1. orthorhombic HfZr7 (Immm): r2SCAN meta-GGA compression modulus 96 GPa
2. TaW (Fd-3m): BEEF-vdW cell volume per atom 17.1 Å³ per atom